Simulation summary

Formula  Symmetry  Case  Theory  Remark  Formation energy E<sub>f</sub> [eV]
YCu<sub>7</sub>O<sub>12</sub>  Im-3, cubic  neutral oxygen self-interstitial, 40-atom cell, from the pure elements  LDA  doubtful: it includes the strain energy of another functional's geometry  1.73
ordered W<sub>0.6</sub>Mo<sub>0.4</sub>Ge<sub>0.2</sub>Si<sub>1.8</sub>  Fmm2, orthorhombic  neutral molybdenum monovacancy, 45-atom cell, from the pure elements  PET-OMat-S (machine-learned potential)  -  3.71
Cs2NbCl4I2  I4/mmm  neutral I vacancy, 36-atom cell, from the pure elements  r2SCAN-L  doubtful: it includes the strain energy of another functional's geometry  2.25
Hf<sub>3</sub>TaSe<sub>8</sub>  P-3m1, trigonal  neutral hafnium self-interstitial, 36-atom cell, from the pure elements  HSE06+D3(BJ)  doubtful: it includes the strain energy of another functional's geometry  -2.11